Simulation summary

Within PBEsol on rescaled r2SCAN geometries, phosphorus in an interstitial position (P_{i}) in CTi in Fm-3m (P takes a site of C and pushes that atom out, under 1 bar of P2, if no compound forms) (remark: not checked against measurements; the lowest interstitial has a host atom off its site, which may take a high barrier to reach; in the undisturbed crystal it would dissolve less, bind to vacancies more strongly and perhaps move faster) is found to have a log₁₀ solubility of P (P/host atomic ratio) at 100 °C of -40.2, a log₁₀ solubility of P (P/host atomic ratio) at 400 °C of -24.1 and a log₁₀ solubility of P (P/host atomic ratio) at 800 °C of -16.5.